DFT results

Cs5I4Cl (Immm) was studied in r2SCAN+rVV10, where its calculated bandgap equals 4.4 eV.

Within HSE06, Y2AgBiO6 (R3) is found to have a calculated bandgap of 2.1 eV.